Computed values

* W2RhIr2B5 (Imm2, No. 44): DFT-r2SCAN elastic tensor component C44 187 GPa, elastic tensor component C55 164 GPa, elastic tensor component C66 179 GPa
* KAuS5 (Ibam): DFT-r2SCAN elastic tensor component C11 16.8 GPa, elastic tensor component C12 8.3 GPa, elastic tensor component C13 13.7 GPa, elastic tensor component C22 31.5 GPa, elastic tensor component C23 11.7 GPa, elastic tensor component C33 34.6 GPa
* CuMgO2 (P21/m, No. 11): DFT-r2SCAN elastic tensor component C46 -20.8 GPa
* CuSbAsO6 (C2/c, No. 15): DFT-r2SCAN elastic tensor component C11 311 GPa, elastic tensor component C12 148 GPa, elastic tensor component C13 53.9 GPa, elastic tensor component C22 268 GPa, elastic tensor component C23 29.8 GPa, elastic tensor component C33 150 GPa
* C2H5KN3O4PS (P-1, No. 2): r2SCAN+rVV10 elastic tensor component C24 3.5 GPa, elastic tensor component C25 3.2 GPa, elastic tensor component C26 7.5 GPa, elastic tensor component C34 4.7 GPa, elastic tensor component C35 -1.7 GPa, elastic tensor component C36 -0.8 GPa
* VP2O7 (C2/c, No. 15): r2SCAN+U elastic tensor component C11 78.8 GPa, elastic tensor component C12 5.7 GPa, elastic tensor component C13 9.2 GPa, elastic tensor component C22 63.3 GPa, elastic tensor component C23 18.0 GPa, elastic tensor component C33 133 GPa
* CuGaCl4 (Pna21, No. 33): DFT-r2SCAN elastic tensor component C44 6.8 GPa, elastic tensor component C55 5.1 GPa, elastic tensor component C66 8.1 GPa
* Sr2Fe2Si2C (C2/m, No. 12): DFT-r2SCAN elastic tensor component C46 5.7 GPa
* YSiO2N (Cmcm): DFT-r2SCAN elastic tensor component C44 115 GPa, elastic tensor component C55 95.8 GPa, elastic tensor component C66 52.3 GPa
* Sc2Mg3Al2 (Cmmm, No. 65): DFT-r2SCAN (remark: elastically unstable) elastic tensor component C44 -10.7 GPa, elastic tensor component C55 62.5 GPa, elastic tensor component C66 47.2 GPa
* Sc2MoAl3 (R-3m): DFT-r2SCAN elastic tensor component C11 199 GPa, elastic tensor component C12 54.1 GPa, elastic tensor component C13 70.6 GPa, elastic tensor component C33 236 GPa, elastic tensor component C44 85.7 GPa, elastic tensor component C14 14.2 GPa
* CoP2O6 (C2/c, No. 15): r2SCAN+U elastic tensor component C44 61.6 GPa, elastic tensor component C55 39.2 GPa, elastic tensor component C66 40.9 GPa, elastic tensor component C15 3.9 GPa, elastic tensor component C25 -4.2 GPa, elastic tensor component C35 2.3 GPa